Computed values

crystal  system  theory  remark  log10 of the reaction rate per free site in s⁻¹ from the gas at 1 Torr and 400 °C  log10 of the reaction rate per free site in s⁻¹ from the gas at 1 Torr and 600 °C  log10 of the reaction rate per free site in s⁻¹ from the gas at 1 Torr and 800 °C  log10 of the reaction rate per free site in s⁻¹ from the gas at 1 Torr and 1000 °C  log k (base 10, s⁻¹) referenced to the adsorbed state, T = 400 °C  log k (base 10, s⁻¹) referenced to the adsorbed state, T = 600 °C
Si(001)-2×1 with H background coverage around the reaction site and one Ga surface atom at the nearest like site not bonded to that site  reaction Si2H6(g) → SiH3* + SiH3* (dissociative adsorption) at the two atoms of one dimer (bare Si and bare Si), no Ga–H bond, A = 2.36 nm²  transition-state theory on HSE06-D3(BJ)//r2SCAN+rVV10  r2SCAN+rVV10 missed its lab check on barriers  2.5  2.4  2.4  2.4  7.4  8.5